When triclinic C<sub>10</sub>H<sub>7</sub>F<sub>2</sub>N<sub>3</sub>O (space group P-1) (at a pressure of 2 GPa) is calculated with r²SCAN+rVV10 (remark: doubtful), the conduction-band effective mass is 9.00 m_0. When monoclinic arsenic trisulfide (space group P2<sub>1</sub>/m) is calculated with r²SCAN+D3(BJ), the conduction-band effective mass is 0.14 m_0. We ran r2SCAN on orthorhombic selenium trioxide (space group Cmcm) (at a pressure of 1 GPa) and found that its conduction-band effective mass is 0.66 m_0. We ran PBEsol on ZnTe (space group F-43m) (+2.25% shear strain between [110] and [001]) and found that its conduction-band effective mass is 0.08 m_0. Measurements on unstrained ZnTe (F-43m) find an electron mass of 0.12 m_e (weighted average over directions). We ran r2SCAN on CsMg4SbAs2 (space group P4/mmm) (+2% biaxial strain in the (100) plane) and found that its conduction-band effective mass is 0.23 m_0. We ran r2SCAN on hexagonal cesium manganese bromide (space group P6<sub>3</sub>/mmc) (under biaxial strain of +2% in the (0001) plane, other dimensions fixed) (remark: not the ground state) and found that its conduction-band effective mass is 1.54 m_0. When orthorhombic CsAuHgS<sub>2</sub> (space group Cmme) is calculated with PBEsol, the conduction-band effective mass is 0.39 m_0. We ran r²SCAN+D3(BJ) on monoclinic C8H19AlCl2N2 (space group #4) (remark: doubtful: the cell isn't fully relaxed) and found that its conduction-band effective mass is 1.04 m_0. We ran r²SCAN-L on monoclinic TlH<sub>2</sub>N (space group P2<sub>1</sub>/m) and found that its conduction-band effective mass is 0.34 m_0. We ran r2SCAN on cotunnite hafnium oxide and found that its conduction-band effective mass is 0.90 m_0. We ran r2SCAN on Cs2NaYbI6 (space group Fm-3m) and found that its conduction-band effective mass is 0.94 m_0. When cubic Cs<sub>2</sub>NaYbCl<sub>6</sub> (space group Fm-3m) ((001) biaxial strain, ε = +2.4%) is calculated with r2SCAN, the conduction-band effective mass is 1.29 m_0. When AsO2 (space group C2/m) is calculated with rev-vdW-DF2 (remark: doubtful), the conduction-band effective mass is 0.90 m_0. We ran r²SCAN+D3(BJ) on rhombohedral Lu<sub>2</sub>CCl<sub>2</sub> (space group R-3m) (-2% axial strain in the [1-100] direction) (remark: doubtful) and found that its conduction-band effective mass is 0.47 m_0. We ran rVV10 on CH2ClI (space group Pna21) (+0.5% biaxial strain in the (001) plane) and found that its conduction-band effective mass is 1.22 m_0. We ran r²SCAN+D4 on triclinic C<sub>14</sub>H<sub>12</sub>N<sub>2</sub>S<sub>4</sub> (space group P-1) (at a pressure of 2 GPa) (remark: doubtful) and found that its conduction-band effective mass is 2.08 m_0.